Calculated properties

With r2SCAN meta-GGA, we obtain for Hf₅Sn₃H₈ in P4/mmm an enthalpy of formation of -0.41 eV atom⁻¹.